Simulation summary

With r2SCAN meta-GGA, we obtain for a neutral V_Tl center (6-fold site) in Te3 Tl5 (space group I4/mcm) (supercell of 32 atoms) a DOS within ~0.4 eV of EF of 0.416 states/eV per atom.

With GGA-PBEsol, we obtain for the (0 1 0) face of Co1 Ni1 Ru1 (space group Pmm2) (thickness t = 5.3 Å) a surface energy of 3.02 J/m².

With r2SCAN meta-GGA, we obtain for V4C2PS (space group P-6m2) a bulk modulus B0 of 222 GPa.

Calculations on the (1 0 0) face of Fe1 Si1 Ta1 (space group Pnma) (thickness t = 12.2 Å) with DFT-LDA (remark: doubtful: the result may owe much to the strain of another method's geometry) yield a DOS within ~0.2 eV of EF of 0.807 states/eV per atom, a DOS spin polarization near EF of -16.21 % and a max. atomic spin moment ms of 2.011 Bohr magnetons.